Calculated properties

| Crystal | Space group | System | Method | Remark | Result | experiment |
|---|---|---|---|---|---|---|
| Ti4Os5Si | P4/mmm | - | DFT (PBEsol) | - | magnetic moment per atom 0.00 μB per atom | - |
| N-wollastonite (YSiO<sub>2</sub>N) | C2/c | - | an estimate of Ce³⁺'s light (r2SCAN+U ΔSCF and a learned potential's force constants) | - | estimated Stokes shift of the Ce³⁺ emission 0.25 eV; est. emission FWHM per band (Ce³⁺ doublet, 300 K) 207 meV | - |
| CuMgZnAlSe<sub>4</sub> | I-4 | - | r2SCAN meta-GGA | - | volume per atom 23.0 Å³/atom | - |
| MgCd<sub>2</sub>GeTe<sub>4</sub> | I-4 | - | r2SCAN meta-GGA | - | theoretical band gap E<sub>g</sub> 1.35 eV | - |
| WNiPt | P21/m | (101) surface, no spin | r2SCAN meta-GGA | - | γ<sub>surf</sub> 2.75 J/m² | - |
| alpha-quartz-type gallium arsenate | P3<sub>1</sub>21 | - | r2SCAN+rVV10 | - | DOS effective mass of electrons m<sub>de</sub> 0.42 m₀; density of states effective mass of holes m<sub>dh</sub> 26.26 m₀; minimum interband spacing to the next-higher band over near-edge electron states 1.36 eV; electron effective mass in the lightest direction 0.39 m₀; m*<sub>e</sub> along the heaviest axis 0.44 m₀; absolute CBM offset between spin channels 0.00 eV | - |
| PdIn<sub>2</sub> | Fm-3m | - | r2SCAN meta-GGA | - | ΔH<sub>f</sub> -0.48 eV atom⁻¹ | - |
| kappa-alumina | - | - | HSE06 hybrid DFT | - | Heyd–Scuseria–Ernzerhof (HSE06) bulk modulus B 223 GPa; modulus of rigidity from HSE06 115 GPa; Young's modulus calculated with HSE06 295 GPa | Al2O3 (corundum, R-3c): bulk modulus 253 GPa (adiabatic); Al2O3 (phase not stated): Young's modulus 400 GPa (platelets); Al2O3 (α (corundum), R-3c): shear modulus 162 GPa (ceramic, 99.9% pure) |
| Lu<sub>5</sub>Se<sub>6</sub>S<sub>2</sub> | P4<sub>3</sub>32 | - | r2SCAN+rVV10 | - | magnetic moment per atom 0.00 μB per atom | - |
| Ag<sub>2</sub>In<sub>2</sub>SiS<sub>6</sub> | Cc | (111) surface plane | r2SCAN+rVV10 | - | γ<sub>surf</sub> 0.52 J/m² | - |
| Sr<sub>4</sub>MnTi<sub>3</sub>O<sub>12</sub> | Im-3m | - | r2SCAN+U | - | ΔH<sub>f</sub> -3.23 eV atom⁻¹ | - |
| Tl<sub>2</sub>CaTe<sub>2</sub> | R-3m | - | HSE06 hybrid DFT | - | theoretical min. direct gap 1.70 eV; theoretical E<sub>g</sub> (with SOC) 0.85 eV | - |
| YAgS<sub>2</sub> | R-3m | - | r2SCAN meta-GGA | - | ΔH<sub>f</sub> -1.52 eV atom⁻¹ | - |
| LiNb8O10 | Pmm2 | - | r2SCAN meta-GGA | - | magnetic moment per atom 0.00 μB per atom | - |
| MgBe2(PO4)2 | R3 | (21-31) surface | r2SCAN meta-GGA | - | γ<sub>surf</sub> 0.94 J/m² | - |
| Zr<sub>3</sub>Ge<sub>2</sub>As | I-4m2 | - | r2SCAN meta-GGA | - | ΔH<sub>f</sub> -0.99 eV atom⁻¹ | - |
| Li3Ni2TiO6 | C2 | neutral O vacancy | r2SCAN+U | - | change in total supercell magnetisation on introducing a vacancy 0.00 Bohr magnetons | - |
| SrTi<sub>16</sub>V<sub>7</sub>O<sub>40</sub> | P-1 | - | r2SCAN+U | the magnetic order is undecided | highest magnetic moment on any atom 2.08 Bohr magnetons; magnetisation μ<sub>0M</sub> 0.05 T; ferromagnetic stabilization energy relative to the lowest competing magnetic order -5 meV per magnetic atom | - |
| TaI3Br | C2/m | (100) surface | r2SCAN meta-GGA | - | γ<sub>surf</sub> 0.04 J/m² | - |
| dimanganese arsenide | Pnma | - | r2SCAN meta-GGA | the magnetic order is undecided | highest magnetic moment on any atom 4.02 Bohr magnetons; magnetisation μ<sub>0M</sub> 0.24 T; absolute value of the spin polarization at E<sub>F</sub> 44 %; ferromagnetic stabilization energy relative to the lowest competing magnetic order -141 meV per magnetic atom | Mn2As (Cu2Sb (C38) type, P4/nmm): ordered moment 3.7 μB (for Mn, 298 K, A site, neutron diffraction) |
| Ba<sub>2</sub>PbTiO<sub>6</sub> | Pm | - | r2SCAN meta-GGA | no self-trapped carrier was found | energy gain on self-trapping of an excess electron 0.00 eV | - |
| Hf<sub>2</sub>GeAs | P6<sub>3</sub>/mmc | - | r2SCAN meta-GGA | - | calculated density 10.40 g cm⁻³; decomposition energy (negative if stable) 34 meV/atom; cohesive energy (E<sub>coh</sub>) 5.76 eV atom⁻¹; DOS at the Fermi level 0.44 per eV per atom | - |
| Cs<sub>2</sub>SrCaI<sub>6</sub> | P2<sub>1</sub>/c | - | r2SCAN meta-GGA | - | ΔH<sub>f</sub> -1.88 eV atom⁻¹ | - |
| Ho<sub>2</sub>ScHfRe<sub>6</sub>Ir<sub>2</sub> | P3m1 | - | r2SCAN meta-GGA | - | modulus of elasticity in shear 83 GPa; Young's modulus (Y) 222 GPa | - |